When monoclinic Ba8 In1 Sn2 (C2/m, #12) is calculated with DFT-r2SCAN, the number of electrons in occupied 5s states per Sn atom is 1.7, the centroid of the occupied Sn 5s PDOS (E$_F$ = 0) is -6.83 eV, the number of electrons in occupied 5p states per Sn atom is 4.3 and the centroid of the occupied Sn 5p PDOS (E$_F$ = 0) is -1.50 eV.
When Ni4Sn3Sb9 (Cm) is calculated with DFT-r2SCAN, the number of electrons in occupied 5s states per Sb atom is 1.7, the centroid of the occupied Sb 5s PDOS (E$_F$ = 0) is -9.57 eV, the number of electrons in occupied 5p states per Sb atom is 3.3 and the centroid of the occupied Sb 5p PDOS (E$_F$ = 0) is -3.47 eV.
When tetragonal Ag1 In4 Sc5 (P4/mmm, #123) is calculated with DFT-r2SCAN, the number of electrons in occupied 3d states per Sc atom is 1.9, the centroid of the occupied Sc 3d PDOS (E$_F$ = 0) is -1.53 eV, the number of electrons in occupied 4d states per Ag atom is 9.7, the centroid of the occupied Ag 4d PDOS (E$_F$ = 0) is -5.38 eV, the number of electrons in occupied 5s states per In atom is 1.2 and the centroid of the occupied In 5s PDOS (E$_F$ = 0) is -5.94 eV.
When orthorhombic Cu1 La2 Pt1 Sn4 (Amm2, #38) is calculated with DFT-r2SCAN, the number of electrons in occupied 5d states per La atom is 2.1, the centroid of the occupied La 5d PDOS (E$_F$ = 0) is -2.35 eV, the number of electrons in occupied 4f states per La atom is 0.2, the centroid of the occupied La 4f PDOS (E$_F$ = 0) is -1.57 eV, the number of electrons in occupied 5d states per Pt atom is 9.0 and the centroid of the occupied Pt 5d PDOS (E$_F$ = 0) is -3.87 eV.
When monoclinic Ag2 Au2 Ga3 (C2/m, #12) is calculated with DFT-r2SCAN, the number of electrons in occupied 4d states per Ag atom is 9.8, the centroid of the occupied Ag 4d PDOS (E$_F$ = 0) is -4.68 eV, the number of electrons in occupied 5d states per Au atom is 9.6, the centroid of the occupied Au 5d PDOS (E$_F$ = 0) is -5.41 eV, the number of electrons in occupied 4s states per Ga atom is 1.3 and the centroid of the occupied Ga 4s PDOS (E$_F$ = 0) is -6.45 eV.
When orthorhombic Au6 La5 Y1 (Immm, #71) is calculated with DFT-r2SCAN, the number of electrons in occupied 5d states per La atom is 2.2, the centroid of the occupied La 5d PDOS (E$_F$ = 0) is -2.37 eV, the number of electrons in occupied 4f states per La atom is 0.2, the centroid of the occupied La 4f PDOS (E$_F$ = 0) is -2.04 eV, the number of electrons in occupied 4d states per Y atom is 2.0 and the centroid of the occupied Y 4d PDOS (E$_F$ = 0) is -2.62 eV.
We ran DFT-r2SCAN on orthorhombic ordered Hf$_{1.5}$Zr$_{0.5}$Si (Fmm2, #42) and found that its number of electrons in occupied 5d states per Hf atom is 3.1, its centroid of the occupied Hf 5d PDOS (E$_F$ = 0) is -1.64 eV, its number of electrons in occupied 4d states per Zr atom is 3.1, its centroid of the occupied Zr 4d PDOS (E$_F$ = 0) is -1.61 eV, its number of electrons in occupied 3p states per Si atom is 3.0 and its centroid of the occupied Si 3p PDOS (E$_F$ = 0) is -3.19 eV.
We ran DFT-r2SCAN on tetragonal Au1 C1 Ti1 Zr2 (P4/mmm, #123) and found that its number of electrons in occupied 2p states per C atom is 3.4 and its centroid of the occupied C 2p PDOS (E$_F$ = 0) is -3.45 eV.
When rhombohedral F12 K2 O1 Zr3 (R-3m, #166) is calculated with DFT-r2SCAN, the number of electrons in occupied 2p states per F atom is 5.6 and the occupied F 2p band centre relative to the VBM is -1.96 eV.
When Nb2VB4 (Immm) is calculated with DFT-r2SCAN, the number of electrons in occupied 4d states per Nb atom is 4.1, the centroid of the occupied Nb 4d PDOS (E$_F$ = 0) is -3.37 eV, the number of electrons in occupied 3d states per V atom is 3.8, the centroid of the occupied V 3d PDOS (E$_F$ = 0) is -2.88 eV, the number of electrons in occupied 2p states per B atom is 2.5 and the centroid of the occupied B 2p PDOS (E$_F$ = 0) is -5.25 eV.
We ran DFT-r2SCAN on YbRh3B2 (P6/mmm) and found that its number of electrons in occupied 5d states per Yb atom is 1.7, its centroid of the occupied Yb 5d PDOS (E$_F$ = 0) is -3.73 eV, its number of electrons in occupied 4f states per Yb atom is 13.6, its centroid of the occupied Yb 4f PDOS (E$_F$ = 0) is -0.52 eV, its number of electrons in occupied 4d states per Rh atom is 8.2 and its centroid of the occupied Rh 4d PDOS (E$_F$ = 0) is -3.48 eV.
We ran r2SCAN+U on orthorhombic Ba2 Bi1 Fe1 O5 (Cmc2$_1$, #36) and found that its number of electrons in occupied 5p states per Ba atom is 5.9, its occupied Ba 5p band centre relative to the VBM is -11.20 eV, its number of electrons in occupied 6s states per Bi atom is 1.7, its occupied Bi 6s band centre relative to the VBM is -8.32 eV, its number of electrons in occupied 6p states per Bi atom is 1.5 and its occupied Bi 6p band centre relative to the VBM is -3.33 eV.
When Tl3In2I5 (C2/m) is calculated with r2SCAN+rVV10, the number of electrons in occupied 6s states per Tl atom is 2.0, the occupied Tl 6s band centre relative to the VBM is -4.78 eV, the number of electrons in occupied 6p states per Tl atom is 0.9, the number of electrons in occupied 5s states per In atom is 1.9, the occupied In 5s band centre relative to the VBM is -3.06 eV and the number of electrons in occupied 5p states per In atom is 1.0.
When monoclinic ordered CuIn$_{0.5}$Ga$_{0.5}$TeSe (C2, #5) is calculated with r2SCAN+rVV10, the number of electrons in occupied 4p states per Se atom is 4.6 and the occupied Se 4p band centre relative to the VBM is -3.85 eV.
We ran DFT-r2SCAN on Sc2Zn16Sn (R3m) and found that its number of electrons in occupied 3d states per Sc atom is 2.4, its centroid of the occupied Sc 3d PDOS (E$_F$ = 0) is -1.83 eV, its number of electrons in occupied 3d states per Zn atom is 10, its centroid of the occupied Zn 3d PDOS (E$_F$ = 0) is -8.06 eV, its number of electrons in occupied 5s states per Sn atom is 1.7 and its centroid of the occupied Sn 5s PDOS (E$_F$ = 0) is -8.05 eV.
When orthorhombic La2 Pd2 Pt1 (Immm, #71) is calculated with DFT-r2SCAN, the number of electrons in occupied 5d states per Pt atom is 9.0 and the centroid of the occupied Pt 5d PDOS (E$_F$ = 0) is -3.06 eV.
When monoclinic Pt2 Sc3 Si4 (C2/m, #12) is calculated with DFT-r2SCAN, the number of electrons in occupied 3d states per Sc atom is 1.9, the centroid of the occupied Sc 3d PDOS (E$_F$ = 0) is -2.41 eV, the number of electrons in occupied 5d states per Pt atom is 9.0, the centroid of the occupied Pt 5d PDOS (E$_F$ = 0) is -4.49 eV, the number of electrons in occupied 3p states per Si atom is 3.1 and the centroid of the occupied Si 3p PDOS (E$_F$ = 0) is -3.94 eV.
We ran DFT-r2SCAN on monoclinic Cu1 Ni1 Sb4 (P2$_1$/c, #14) and found that its number of electrons in occupied 3d states per Ni atom is 8.9, its centroid of the occupied Ni 3d PDOS (E$_F$ = 0) is -2.39 eV, its number of electrons in occupied 3d states per Cu atom is 9.7, its centroid of the occupied Cu 3d PDOS (E$_F$ = 0) is -3.73 eV, its number of electrons in occupied 5s states per Sb atom is 1.8 and its centroid of the occupied Sb 5s PDOS (E$_F$ = 0) is -9.30 eV.
We ran DFT-r2SCAN on monoclinic Ba2 Ga1 Sn4 (P2$_1$/m, #11) and found that its number of electrons in occupied 5p states per Ba atom is 6.0, its centroid of the occupied Ba 5p PDOS (E$_F$ = 0) is -14.08 eV, its number of electrons in occupied 4s states per Ga atom is 1.2, its centroid of the occupied Ga 4s PDOS (E$_F$ = 0) is -6.62 eV, its number of electrons in occupied 4p states per Ga atom is 2.3 and its centroid of the occupied Ga 4p PDOS (E$_F$ = 0) is -3.45 eV.
We ran r2SCAN+rVV10 on rhombohedral Br6 Na2 Pt1 (R-3, #148) and found that its number of electrons in occupied 5d states per Pt atom is 8.3, its occupied Pt 5d band centre relative to the VBM is -3.18 eV, its number of electrons in occupied 4p states per Br atom is 5.4 and its occupied Br 4p band centre relative to the VBM is -1.51 eV.
We ran DFT-r2SCAN on orthorhombic Cr1 Hf1 P1 (Pnma, #62) and found that its number of electrons in occupied 5d states per Hf atom is 3.3, its centroid of the occupied Hf 5d PDOS (E$_F$ = 0) is -3.08 eV, its number of electrons in occupied 3d states per Cr atom is 5.2, its centroid of the occupied Cr 3d PDOS (E$_F$ = 0) is -2.37 eV, its number of electrons in occupied 3p states per P atom is 3.7 and its centroid of the occupied P 3p PDOS (E$_F$ = 0) is -5.09 eV.
We ran DFT-r2SCAN on Ir2MnGa (P4/mmm) and found that its number of electrons in occupied 4p states per Ga atom is 2.4 and its centroid of the occupied Ga 4p PDOS (E$_F$ = 0) is -4.88 eV.
When orthorhombic Al15 Ir7 Ti8 (Imm2, #44) is calculated with DFT-r2SCAN, the number of electrons in occupied 3d states per Ti atom is 3.0, the centroid of the occupied Ti 3d PDOS (E$_F$ = 0) is -1.78 eV, the number of electrons in occupied 5d states per Ir atom is 8.1, the centroid of the occupied Ir 5d PDOS (E$_F$ = 0) is -3.49 eV, the number of electrons in occupied 3p states per Al atom is 2.3 and the centroid of the occupied Al 3p PDOS (E$_F$ = 0) is -3.68 eV.
We ran DFT-r2SCAN on Rh4AsP (P4/mmm) and found that its number of electrons in occupied 4d states per Rh atom is 8.2, its centroid of the occupied Rh 4d PDOS (E$_F$ = 0) is -2.81 eV, its number of electrons in occupied 4s states per As atom is 1.5, its centroid of the occupied As 4s PDOS (E$_F$ = 0) is -12.78 eV, its number of electrons in occupied 4p states per As atom is 3.3 and its centroid of the occupied As 4p PDOS (E$_F$ = 0) is -5.46 eV.